Simulation summary

We ran PBEsol on Na9Sb2P in Immm and found that its mean Sb–neighbor distance (8 nearest neighbors) is 3.258 angstrom.